Calculated properties

r2SCAN+rVV10 with HSE06 band edges predicts that the RuO₂(110)/TiO₂(110) [P4₂/mnm] interface (remark: this method failed a lab check: a barrier's change between two metals on one substrate) has an electron barrier of 1.67 eV and a hole barrier of 1.71 eV.